First-principles data

crystal & case & functional & remark & length of the shortest ruthenium–ruthenium bond [Å] & Ru-Ru bond length (max) [Å] & Ru(surface)-O(adsorbate) bond distance [Å] & Ru–Ru_ads bond length [Å] \\
\hline
bare Ru(0001) & surface Ru atom (bonded to 9 Ru, and to O and Ru of the adsorbate; level with the adsorbate-free surface's top heavy atom) beside intact adsorbed Ru(acac)3, coverage 0.63 per nm² & r²SCAN+rVV10 & partly dissociated, with a bond stretched by over 18% & 2.58 & 2.83 & 2.12 & 2.62 \\